First-principles data

## Mg2ScPd3 (No. 123)
PET-OMAD-S (machine-learned potential) results
lowest optical phonon at the zone centre (negative if imaginary): 88.70 cm⁻¹

## CuGePSe (No. 160)
GGA-PBEsol results
lowest optical phonon at the zone centre (negative if imaginary): 59.81 cm⁻¹

## NiSn4 (I4/mmm), -2.4% biaxial strain in the (001) plane
HSE results
lowest optical phonon at the zone centre (negative if imaginary): 39.19 cm⁻¹

## 2H-carborundum, (11-20) biaxial strain, ε = +1.5%
GGA-PBEsol results
lowest optical phonon at the zone centre (negative if imaginary): 251.7 cm⁻¹
mean lattice thermal conductivity at 300 K: 387.6 W/(m K)
lattice thermal conductivity across the c axis at 300 K: 409.1 W/(m K)
lattice thermal conductivity along the c axis at 300 K: 344.6 W/(m K)
mean lattice thermal conductivity at 300 K with a single isotope of each element: 433.9 W/(m K)
measured: SiC (6H, P63mc): thermal conductivity 4.9 W/(cm K) (single crystal, in the basal plane, 300 K, n-type, N impurity 1e17 per cm3, longitudinal heat flow); unstrained SiC (4H, P63mc): thermal conductivity 345 W/(m K) (single crystal, along c, 300 K, semi-insulating); unstrained SiC (phase not stated): thermal conductivity 4.9 W/(cm K) (approximate)

## CaAlGa3O7 (No. 1), uniaxially strained by +2% along [010]
HSE results
lowest optical phonon at the zone centre (negative if imaginary): 89.80 cm⁻¹

## HfZr3Br8 (R3m)
SevenNet-0+D3(BJ) (machine-learned potential) results
lowest optical phonon at the zone centre (negative if imaginary): 27.91 cm⁻¹

## BeZnSi2Bi4 (No. 82)
GGA-PBEsol results
lowest optical phonon at the zone centre (negative if imaginary): 40.64 cm⁻¹

## Nb8AsP7 (No. 35), at 6 gigapascals
GGA-PBEsol results
lowest optical phonon at the zone centre (negative if imaginary): 93.29 cm⁻¹

## InGa2Sb3 (No. 21)
GGA-PBEsol results
lowest optical phonon at the zone centre (negative if imaginary): 41.61 cm⁻¹
mean lattice thermal conductivity at 300 K: 10.77 W/(m K)
mean lattice thermal conductivity at 300 K with a single isotope of each element: 10.85 W/(m K)

## CaSn2Se3 (No. 71), applied [001]–[010] shear of +1.5%
r²SCAN results
remark: doubtful: the cell may not be fully relaxed
lowest optical phonon at the zone centre (negative if imaginary): -35.31 cm⁻¹
mean electronic relative permittivity: 15.81

## AuSbO4 (No. 82)
MACE-MPA-0 (machine-learned potential) results
remark: doubtful: it relaxed to a cell whose proportions differ from the given one's by over 8%
lowest optical phonon at the zone centre (negative if imaginary): 138.1 cm⁻¹

## NaAg2InCl6 (No. 146)
r²SCAN results
lowest optical phonon at the zone centre (negative if imaginary): 39.21 cm⁻¹
mean electronic relative permittivity: 3.356
long-wavelength refractive index (mean over directions): 1.832